Computed values

formula, symmetry, method, remark, e11 component of the piezoelectric stress tensor [C/m2], e12 component of the piezoelectric stress tensor [C/m2], e13 component of the piezoelectric stress tensor [C/m2], e15 component of the piezoelectric stress tensor [C/m2], e24 component of the piezoelectric stress tensor [C/m2], e26 component of the piezoelectric stress tensor [C/m2]
SnMnMgLaO6, "Pc, no. 7", r2SCAN+U and HSE06, signs depend on the cell's orientation, 0.03, -0.24, -0.57, -0.14, -0.10, -0.35